At the r2SCAN on HSE06 geometries level, C on N's site next to P on Si's site in beta-Si3N4 [P63/m] (charge +1, spin 1/2, on the N site with 3 Si at a mean 1.73 Å, about Cs symmetry, nucleus: N with 1 P at 1.66 Å and 2 Si at 1.78 Å, 2.77 Å from the atom with the most spin, mean of 2 alike) shows a ¹⁴N quadrupole coupling constant e²qQ/h of -3.10 MHz and a Voronoi spin population of the atom of 0.020 electrons.